Calculated properties

LuV2B6 (P6/mmm) by r²SCAN -> formation energy -0.8 eV per atom
monoclinic RaCuBS₃ (C2/m) by r²SCAN -> formation energy -1.1 eV per atom
cubic NiReF₆ (Fm3̄m) by r2SCAN+U -> formation energy -2.3 eV per atom
monoclinic Li₄Ca₂MgSi₂N₆ (C2/m) by r²SCAN -> formation energy -1.1 eV per atom
tetragonal LaNi₂GaSi (I4mm) by r²SCAN -> formation energy -0.7 eV per atom
cubic ZnSO₄ (zinc sulfate) (F4̄3m) by r²SCAN -> formation energy -1.5 eV per atom; vs measured: ZnSO4 (Pnma): formation enthalpy -980.14 kJ/mol (298 K)
hexagonal BaAuPb (P6̄m2) by r²SCAN -> formation energy -0.7 eV per atom
tetragonal CsAuCl₄ (cesium tetrachloroaurate) (I4/mcm) by GGA-PBE -> formation energy -1.0 eV per atom
monoclinic Cs₅AuSn₄ (Cm) by r²SCAN -> formation energy -0.4 eV per atom
trigonal LiMnTe₂ (P3₁21) by r²SCAN -> formation energy -0.7 eV per atom
trigonal CaF₂·6H₂O (P321) by r2SCAN+D3 -> formation energy -1.5 eV per atom
Li2GeO3 (Imm2) by r²SCAN -> formation energy -2.1 eV per atom